We ran r2SCAN on La2MnTiS6 (P21/c) and found that its calculated band gap is 0.86 eV.